## ordered Ga0.75Al0.25P0.25As0.75 (space group P3m1), +2% (0001) biaxial strain
mBEEF results
E(ε) − E(0): 11.71 meV/atom
⟨σ_∥⟩ (tension positive): 4.039 GPa